methylated a-SiO2 (SiOCH model) with 2.8 Si-CH3 and 1.4 OH per nm², reaction O-H* + Ru(cymene)(chd) → O-Ru(chd)(cymene·H)* (Ru(cymene)(chd) = (1,3-cyclohexadiene)(p-cymene)ruthenium) at a full inhibitor layer of acetic acid (bound by AcOH + OH* → C2H3O2* + H2O; 0.7 per nm²), 10 Pa gas pressure, 1.45 nm² cell by transition-state theory on optB88-vdW//r²SCAN+rVV10 (remark: not checked against measurements; an unconfirmed saddle; one patch of a glass that a learned potential made; the product can fall back, so it assumes a further step that takes 1 s; the slab may have a lower form; with estimated vibrations) -> base-10 logarithm of the per-site net rate in s⁻¹ at 150 °C, assuming no competing reactions -20.4, base-10 logarithm of the per-site net rate in s⁻¹ at 250 °C, assuming no competing reactions -19.6, base-10 logarithm of the per-site net rate in s⁻¹ at 350 °C, assuming no competing reactions -19.1